{"compound": "Fe7Co", "space_group": "Im-3m", "system": "-1% biaxial strain in the (001) plane", "method": "EAM (force field)", "strain energy per atom [meV per atom]": 1.361, "mean in-plane stress σ∥ (positive = tensile) [GPa]": -1.856}